DFT results

formula	symmetry	system	method	remark	result	observed
tetragonal MnFeS2	P-4m2, #115	two-dimensional (2D) nanosheet, thickness 1 layer	r2SCAN+SOC	-	net spin moment 1.86 μ_B/atom	-
tetragonal CdGa2GeN4	I-42m, #121	-	GGA-PBEsol	doubtful	mean electronic dielectric constant ε_∞ 6.610; polarization-averaged long-wavelength refractive index 2.571	-
tetragonal Sc2CoSi2	P4/mbm, #127	-	OFR2	-	DOS within ~0.4 eV of E_F 0.694 states/eV per atom	-
orthorhombic Ca2IrNi4Sb3	C222, #21	Cu_Ni defect (site 3 of 3), substituted fraction x = 1/12	r²SCAN	-	DOS within ~0.4 eV of E_F 0.762 states/eV per atom	-
rhombohedral NiPtO3	R-3, #148	(11-20) facet, 10.3-Å-thick slab	HISS	not the ground state; doubtful	electron affinity (EA) 5.77 eV	-
trigonal ordered HfS1.5Se0.5	P3m1, #156	As_S defect (site 1 of 3), substituted fraction x = 1/12	r2SCAN+D3(BJ)	doubtful	total spin moment per cell 0.312 μB; largest on-site spin moment 0.084 μB	-
plattnerite (PbO2)	-	(110) facet, 3.5-Å-thick slab	HSE	-	calculated electronic band gap 0.00 eV	bulk PbO2 (β, P42/mnm): optical gap = 1.7 eV
tetragonal HfGeO4	I41/amd, #141	-	GGA-PBEsol	-	m_h* (harmonic average over directions) 2.319 m_e; Voigt–Reuss–Hill shear modulus 91.61 GPa; E_Hill 240.9 GPa; elastic stiffness coefficient c11 384.9 GPa; elastic stiffness coefficient c12 83.33 GPa; elastic stiffness coefficient c13 143.9 GPa	-
Pb2SeTe	Pmmn	neutral Te vacancy, 32-atom cell, from the pure elements	MACE-MPA-0 (machine-learned potential)	-	formation enthalpy 1.68 eV	-
tetragonal TaMnIr2	P4/mmm, #123	-	GGA-PBEsol	-	DOS within ~0.4 eV of E_F 0.744 states/eV per atom; spin polarisation near the Fermi level -30.22 %; largest on-site spin moment 2.058 μB	-
monoclinic AgNCO	P21/m, #11	As_O defect, substituted fraction x = 1/8	r2SCAN+D4	-	total spin moment per cell 1 μB; largest on-site spin moment 0.119 μB	-
CoRu3Cu2Al6	I4mm	-	r²SCAN	doubtful: the average over energy may be far from the value at the Fermi level itself, and can even change the other way	DOS within ~0.4 eV of E_F 0.304 states/eV per atom	-